compound; space group; case; theory; remark; result
ordered Mg0.4Zn0.6S(100) surface; Imm2; 7.7-Å-thick slab; LDA; doubtful: it includes the strain energy of another functional's geometry; surface formation energy 0.67 J/m2
Co3Si; Cmcm; -; HSE06; doubtful: the cells may be in different spin or electronic states, so their differences needn't come from the stated change; "mean density of states in a window of roughly ±0.2 eV centred on EF 0.382 states/eV per atom; spin polarization near the Fermi level -25.60 %; maximum site-projected spin moment 2.080 μ_B"